First-principles data

Formula	Space group	Functional	Result
Rb2HgZn2Br6	P-1	r2SCAN+rVV10	absolute value of eQV_zz/h at the mercury nucleus 66.5 MHz; frequency of the uppermost Hg NQR line 35.3 MHz
SrAuIn4	Cmcm	r2SCAN	absolute value of eQV_zz/h at the gold nucleus 35.4 MHz; frequency of the uppermost Au NQR line 18.4 MHz
La2IrAu3Al4	P-4m2	r2SCAN	absolute value of eQV_zz/h at the iridium nucleus 171 MHz; frequency of the uppermost Ir NQR line 85.7 MHz
Y3InS	Cmcm	r2SCAN+rVV10	absolute value of eQV_zz/h at the sulfur nucleus 2.45 MHz; frequency of the uppermost S NQR line 1.29 MHz
SrPt2AlSn	P4/nmm	r2SCAN	absolute value of eQV_zz/h at the aluminum nucleus 0.253 MHz; frequency of the uppermost Al NQR line 0.076 MHz
SrCaAgAu	Amm2	r2SCAN	absolute value of eQV_zz/h at the gold nucleus 180 MHz; frequency of the uppermost Au NQR line 90.4 MHz
LaAu2ZnGe	I-4m2	r2SCAN	absolute value of eQV_zz/h at the gold nucleus 154 MHz; frequency of the uppermost Au NQR line 77.3 MHz
VRh2Ir	Ama2	r2SCAN	absolute value of eQV_zz/h at the iridium nucleus 172 MHz; frequency of the uppermost Ir NQR line 90.3 MHz
Rb2AuIBr6	P21/c	r2SCAN+rVV10	absolute value of eQV_zz/h at the gold nucleus 68.0 MHz; frequency of the uppermost Au NQR line 34.0 MHz
Ti2IrPd5	Pbam	r2SCAN	absolute value of eQV_zz/h at the iridium nucleus 225 MHz; frequency of the uppermost Ir NQR line 114 MHz
6H-perovskite Ba3ZnOs2O9	-	r2SCAN	absolute value of eQV_zz/h at the osmium nucleus 51.6 MHz; frequency of the uppermost Os NQR line 25.8 MHz
Ba2Au6ZnGa	R-3m	r2SCAN	absolute value of eQV_zz/h at the gold nucleus 306 MHz; frequency of the uppermost Au NQR line 157 MHz
Li2HgSI2	Cmc21	r2SCAN+rVV10	absolute value of eQV_zz/h at the mercury nucleus 616 MHz; frequency of the uppermost Hg NQR line 308 MHz
Ti2IrSe6	C2/m	r2SCAN+rVV10	absolute value of eQV_zz/h at the iridium nucleus 245 MHz; frequency of the uppermost Ir NQR line 123 MHz
CaAuIn5	P4/mmm	r2SCAN	absolute value of eQV_zz/h at the gold nucleus 36.3 MHz; frequency of the uppermost Au NQR line 18.2 MHz
Ti2Fe2IrPdAl2	P-4m2	r2SCAN	absolute value of eQV_zz/h at the iridium nucleus 46.2 MHz; frequency of the uppermost Ir NQR line 23.7 MHz